We ran HISS+SOC on orthorhombic Rb3AuBr2 (Immm) and found that its calculated band gap is 3.8 eV.

We ran HSE06 hybrid DFT on tetragonal Zr2TaIr (P42/mmc) and found that its calculated band gap is 0.0 eV.

When cubic Pd7Li (Fm-3m) (constrained to the Pd7Ni lattice) is calculated with HSE06 hybrid DFT, the calculated band gap is 0.0 eV.

When tetragonal Sn2C (I-4m2) is calculated with HISS, the calculated band gap is 0.0 eV.